Computed values

Formula; Space group; System; Method; Remark; Result
cubic scandium sesquioxide; Ia-3; Co_{i} defect; r2SCAN; -; distance from the Co atom to its nearest neighbour, O (charge -3) 1.86 Å
tetragonal perovskite lead(II) titanate; -; Co_{i} defect; r2SCAN; -; distance from the Co atom to its nearest neighbour, O (charge 0) 2.00 Å
tausonite (strontium titanium trioxide); -; Co_{Sr} defect; r2SCAN; this charge state isn't settled; "distance from the Co atom to its nearest neighbour, O (charge +2) 1.82 Å; displacement of the Co atom from the lattice site (charge +2) 1.13 Å"